First-principles data

Calculations on Cs2HgTe2 [I4/mmm] with GGA-PBE yield a calculated band gap of 1.61 eV.
Calculations on RbCdAs [P4/nmm] with r²SCAN yield a calculated band gap of 0.58 eV.
Calculations on manganosite (MnO) with HSE yield a calculated band gap of 2.94 eV. When it is measured, the band gap is 3.6 eV (manganosite).
Calculations on Ag2SrSiS4 [I222] with HSE yield a calculated band gap of 1.69 eV. Measurements on Ag2SrSiS4 (tetragonal, I-42m) find a band gap of 2.08 eV.
Calculations on the silver platinum chloride Ag2PtCl6 [R-3, rhombohedral] with HSE yield a calculated band gap of 2.72 eV.
With r2SCAN+rVV10, we obtain for the potassium nickel iron oxide K2NiFeO4 [I-4, tetragonal] a calculated band gap of 0.93 eV.
Calculations on Ti2IrAu intermetallic [I4/mmm, tetragonal] (spin polarisation off) with r²SCAN yield a calculated band gap of 0.00 eV.
With HSE, we obtain for the lithium barium silver sulfide LiBaAgS2 [P4/nmm, tetragonal] a calculated band gap of 2.64 eV.
Calculations on TaO2Cl2 [P-1] with HSE yield a calculated band gap of 2.49 eV.
Calculations on LiBeAsO3 [P21] with HSE yield a calculated band gap of 5.72 eV.
With GW (G₀W₀@r2SCAN), we obtain for the magnesium titanium oxide Mg2TiO4 [P4122, tetragonal] (start: r²SCAN) a calculated band gap of 6.08 eV.
With HSE, we obtain for IKO6Pt [P312, trigonal] a calculated band gap of 3.91 eV.
With r²SCAN, we obtain for the calcium magnesium nitride Ca4Mg7N8 [P3m1, trigonal] a calculated band gap of 1.65 eV.
With DD-r2SCANH with spin-orbit coupling, we obtain for Bi2O2Se [I4/mmm] a calculated band gap of 1.01 eV.
With HSE, we obtain for the potassium thallium chromium fluoride KTl2CrF6 [Fm-3m, cubic] a calculated band gap of 4.61 eV.
Calculations on Ho2PoS2 [Immm, orthorhombic] with r2SCAN+rVV10 (remark: 4f levels left out) yield a calculated band gap of 1.84 eV.
Calculations on La2S2Se [Pnma, orthorhombic] with HSE06 with spin-orbit coupling yield a calculated band gap of 1.58 eV.
Calculations on the rubidium cobalt sulfide Rb5Co2S6 [C2/m, monoclinic] with r²SCAN yield a calculated band gap of 0.71 eV.
Calculations on the thallium tantalum oxide Tl3TaO4 [Pmn21, orthorhombic] with HSE yield a calculated band gap of 3.59 eV.
With GGA-PBE, we obtain for SrMgCu intermetallic [Pnma, orthorhombic] a calculated band gap of 0.00 eV.
Calculations on the zinc aluminum telluride ZnAl2Te4 [C2/m, monoclinic] with DD-r2SCANH with spin-orbit coupling yield a calculated band gap of 1.93 eV.
Calculations on the rubidium aluminum fluoride Rb2AlF5 [P4/mmm, tetragonal] with r2SCAN+rVV10 yield a calculated band gap of 7.06 eV.
Calculations on MgAl2Se4 [P3m1] with HSEsol yield a calculated band gap of 0.11 eV.
Calculations on the sodium bismuth antimonide Na2BiSb [P21/c, monoclinic] with r2SCAN+rVV10 yield a calculated band gap of 0.40 eV.
With r²SCAN, we obtain for LuSc3FeCo3 intermetallic [R-3m, rhombohedral] a calculated band gap of 0.00 eV.
Calculations on the magnesium manganese oxide MgMnO2 [C2/c, monoclinic] with r2SCAN+U yield a calculated band gap of 2.62 eV.
Calculations on the lead titanium rhenium oxide Pb2TiReO6 [C2/m, monoclinic] with r2SCAN+U yield a calculated band gap of 0.14 eV.
Calculations on LiYPtSn [F-43m] with GGA-PBE yield a calculated band gap of 0.66 eV.
With HSE, we obtain for the potassium gold chloride KAuCl3 [C2/m, monoclinic] a calculated band gap of 1.36 eV.
With r²SCAN, we obtain for the yttrium indium nitride Y3InN4 [Pm-3m, cubic] a calculated band gap of 0.00 eV.
Calculations on half-Heusler TiCoSb [F-43m] with GGA-PBE yield a calculated band gap of 1.07 eV.
With r²SCAN, we obtain for Sr2MnFeAs2F2 [P42/nmc] a calculated band gap of 0.00 eV.